{"formula": "LiGdSi2N4", "sg": "Pc", "case": "(010) surface", "xc": "r²SCAN", "surface energy [J/m²]": 1.67}
{"formula": "AlSe4Ti2", "sg": "#227", "xc": "r2SCAN+rVV10", "bulk modulus [GPa]": 81}
{"formula": "O2Pd", "sg": "#164", "xc": "r2SCAN+rVV10", "magnetic moment [μB per atom]": 0.00}
{"formula": "NiTlBi2", "sg": "Pnma", "case": "(001) surface, slab: large", "xc": "r²SCAN", "adsorption energy of H by r2SCAN [eV]": 0.39}
{"formula": "C3CuTi4", "sg": "#194", "case": "no spin", "xc": "r²SCAN", "density [g/cm³]": 5.24, "cohesive energy [eV/atom]": 6.43, "states at Fermi level [per eV per atom]": 0.583}
{"formula": "C3O2W4", "sg": "#166", "case": "(01-15) face", "xc": "r²SCAN", "work function [eV]": 5.37}
{"formula": "MgNiP", "sg": "Pnma", "xc": "r²SCAN", "formation energy [eV per atom]": -0.65}
{"formula": "Ni5Zn8", "sg": "#217", "case": "(100) face, no spin", "xc": "r²SCAN", "work function [eV]": 4.48}
{"formula": "Be2CuGaTe4", "sg": "#7", "xc": "HSE06+D3", "formation energy [eV per atom]": -0.38}
{"formula": "O9Sb2Zn4", "sg": "#165", "xc": "HSE", "formation energy [eV per atom]": -1.44}
{"formula": "La2B8O15", "sg": "P2/c", "xc": "r2SCAN+U, at the ground state's structure", "estimated depth of Ce³⁺'s 5d level below the conduction band [eV]": 1.14}
{"formula": "Mo6N39Ti30W", "sg": "#12", "xc": "r²SCAN", "magnetic moment [μB per atom]": 0.00}
{"formula": "BaTe4Y2", "sg": "#62", "xc": "r2SCAN+rVV10", "magnetic moment [μB per atom]": 0.00}
{"formula": "LaSn4Te2", "sg": "#164", "case": "(0001) face", "xc": "r²SCAN", "surface energy [J/m²]": 0.03}
{"formula": "F8Ga3", "sg": "#71", "xc": "r²SCAN", "density [g/cm³]": 3.71, "energy above competing phases [meV/atom]": 37, "cohesive energy [eV/atom]": 4.15}
{"formula": "Li2GeSe3", "sg": "Cmc21", "xc": "r2SCAN+rVV10", "bulk modulus [GPa]": 29}